Computed values

Q: What does RPA@r²SCAN give for ScAl$_2$B$_3$N$_6$ (P31m) (remark: doubtful: it includes the strain energy of another functional's geometry)?
A: The energy of mixing from AlBN2 and ScBN2 in the P3m1 structure is 11.82 meV/atom.